Simulation summary

[DFT-PBEsol] MgZn5S6 (No. 156), gallium-for-zinc substitution (site 4 of 5), doped with 20% gallium (remark: doubtful): unit cell dimension a = 3.906 Å, unit-cell parameter c = 18.46 Å, average nearest-neighbor distance at the 4-coordinate dopant site = 2.356 Å, ΔV_atom/V_atom = 3.246 %
[DFT-PBEsol] MoRuN2 (P63/mmc), (11-20) surface, 5.7 Å film: E_surf = 1.98 J/m²
[DFT-PBEsol] magnesium (Mg) (No. 166), (0001) slab, 13.0-Å-thick slab: E_surf = 0.62 J/m²; vs expt.: Mg (P63/mmc): mean surface energy 0.79 J/m²
[DFT-PBE] TaWGe2Si2 (Amm2), (010) surface, 9.3 Å film (remark: doubtful: it includes the strain energy of another functional's geometry): E_surf = 1.93 J/m²